CoMnTe in F-43m
functional: r²SCAN+SOC
total spin magnetisation (μ₀M_spin): 0.93 T

Ti4Nb2Mn in C2/m
functional: DFT-r2SCAN
V/N: 16 A^3/atom

Au4ZnSn in P2/m
functional: DFT-r2SCAN
incompressibility: 104 GPa

Nb6NiRu5 in C2/m, 99Ru Mössbauer spectroscopy
functional: DFT-r2SCAN
mean isomer shift δ with respect to metallic ruthenium: 0.07 mm/s

Y2MgFeC in P4/mmm
functional: DFT-r2SCAN
largest sphere-integrated spin magnetisation: 2.03 Bohr magnetons

Sc5Ru4Ir in P4/mmm
functional: DFT-r2SCAN
E_form: -0.7 eV/atom

YRuCu in Imma
functional: DFT-r2SCAN
density of electronic states at εF: 0.56 per eV per atom

RbPdCr2O8 in P-3
functional: DFT-r2SCAN
E_form: -1.6 eV/atom

Sc2GaSi in Amm2
functional: DFT-r2SCAN
average partial charge on scandium by Bader partitioning: 1.49 e
average partial charge on gallium by Bader partitioning: -1.34 e
average partial charge on silicon by Bader partitioning: -1.65 e

Bi12O16(AsO4) in I23
functional: DFT-r2SCAN
D(EF) with spin-orbit interaction: 0.17 per eV per atom

BaY2F8 in P4/mmm
functional: DFT-r2SCAN
electron occupation of the 5p subshell per barium atom: 5.9
band center ε_5p − E_VBM of occupied Ba states: -8.68 eV
electron occupation of the 4d subshell per yttrium atom: 0.9
band center ε_4d − E_VBM of occupied Y states: -2.40 eV
electron occupation of the 2p subshell per fluorine atom: 5.6
band center ε_2p − E_VBM of occupied F states: -1.54 eV

Nb4InC2Sb in P-6m2, 121Sb Mössbauer spectroscopy
functional: DFT-r2SCAN
Sb isomer shift relative to InSb: 0.66 mm/s
e²qQ for Sb: 7.02 mm/s
EFG Vzz (Sb): -16.0 ×10²¹ V/m²
(Vxx − Vyy)/Vzz at the Sb site: 0.00